DFT results

- BGaIn₄N₆ (P3, no. 143): GFN1-xTB (tight binding) bulk modulus K 100 GPa
- CsRb3Cu2Sn2 (Pm), +1% biaxial strain in the (010) plane: PBEsol cell volume per atom 38.9 Å³ per atom
- Sc₂Te₃ (scandium(III) telluride) (R3̄c, no. 167): TASK (remark: doubtful) effective mass of electrons 1.11 m₀
- Li₂PbF₆ (lithium hexafluoroplumbate) (P321, no. 150): PBEsol effective mass of electrons 0.93 m₀